Computed values

r2SCAN+rVV10 gives an MFM capacitor at V = 0 (film: Pca21 Hf$_{0.5}$Zr$_{0.5}$O$_{2}$ (001), both electrodes: Ti (0001)) (8 cation planes thick, ordered alloy, hcp Ti strained to fit the film, abrupt single-domain model, polarization counted from cubic fluorite, polarized from bottom to top, with one O moved from the film's outermost layer into the electrode at the top interface, one per 79 Å², neutral cell) (remark: this method missed its lab check; the film became distorted at an interface) a net energy of relocating that O atom into the electrode of -0.58 eV. LDA on r2SCAN+rVV10 geometries predicts that a shorted capacitor of polar (Pca21) ZrO2 (001) between Mo(110) electrodes (8 cation planes thick, bcc Mo strained to fit the film, abrupt single-domain model, polarization counted from cubic fluorite, polarized from bottom to top, with one O moved from the film's outermost layer into the electrode at the top interface, one per 80 Å², neutral cell) (remark: the same calculation in r2SCAN+rVV10 missed its lab check) has a net energy of relocating that O atom into the electrode of 2.10 eV. r2SCAN+rVV10 gives a shorted capacitor of polar (Pca21) Hf0.5Zr0.5O2 (001) between Ag(111) electrodes (8 cation planes thick, ordered alloy, fcc Ag strained to fit the film, abrupt single-domain model, polarization counted from cubic fluorite, polarized from bottom to top, with one O moved from the film's outermost layer into the electrode at the top interface, one per 79 Å², neutral cell) (remark: this method missed its lab check; includes a change in the film far from the defect) a net energy of relocating that O atom into the electrode of 4.42 eV. RPBE on r2SCAN+rVV10 geometries gives a shorted capacitor of polar (Pca21) Hf0.5Zr0.5O2 (001) between Cu(111) electrodes (8 cation planes thick, ordered alloy, fcc Cu strained to fit the film, abrupt single-domain model, polarization counted from cubic fluorite, polarized from bottom to top, with one O moved from the film's outermost layer into the electrode at the bottom interface, one per 79 Å², neutral cell) (remark: the same calculation in r2SCAN+rVV10 missed its lab check; the moved atom left the layer that it was put in; includes the electrode's rearranging) a net energy of relocating that O atom into the electrode of 0.35 eV. LDA on r2SCAN+rVV10 geometries predicts that an MFM capacitor at V = 0 (film: Pca21 Hf$_{0.5}$Zr$_{0.5}$O$_{2}$ (001), both electrodes: Nb (110)) (8 cation planes thick, ordered alloy, bcc Nb strained to fit the film, abrupt single-domain model, polarization counted from cubic fluorite, polarized from bottom to top, with one O moved from the film's outermost layer into the electrode at the top interface, one per 79 Å², neutral cell) (remark: the same calculation in r2SCAN+rVV10 missed its lab check) has a net energy of relocating that O atom into the electrode of 0.56 eV. PBEsol on r2SCAN+rVV10 geometries gives an MFM capacitor at V = 0 (film: Pca21 Hf$_{0.5}$Zr$_{0.5}$O$_{2}$ (001), both electrodes: Ru (0001)) (8 cation planes thick, ordered alloy, hcp Ru strained to fit the film, abrupt single-domain model, polarization counted from cubic fluorite, polarized from bottom to top, with one O moved from the film's outermost layer into the electrode at the top interface, one per 79 Å², neutral cell) (remark: the same calculation in r2SCAN+rVV10 missed its lab check; the electrode is strained by up to 5.9%) a net energy of relocating that O atom into the electrode of 3.38 eV. spin-polarized r2SCAN+rVV10 on geometries relaxed without spin gives a shorted FeCAP made of (001)-oriented Pca21 Hf$_{0.5}$Zr$_{0.5}$O$_{2}$ and (111)-oriented, vanadium-terminated VN electrodes (8 cation planes thick, ordered alloy, rock-salt VN strained to fit the film, abrupt single-domain model, polarization counted from cubic fluorite, polarized from bottom to top, with one O moved from the film's outermost layer into the electrode at the bottom interface, one per 79 Å², neutral cell) (remark: the same calculation in r2SCAN+rVV10 missed its lab check; an electrode reconstructed; the defect may be spread over several sites) a net energy of relocating that O atom into the electrode of 0.80 eV.